DFT results

crystal; symmetry; functional; remark; heat of formation [eV/atom]
VIrMn; P6₃/mmc; HSE; -; 0.31
NbOsP; F4̄3m; PET-OMat-S (machine-learned potential); -; -0.36
W₃Ru₅; P6̄m2; HSE; doubtful: it includes the strain energy of another functional's geometry; 0.12
RbKBr₂; R3̄m; RPA@r2SCAN; -; -2.09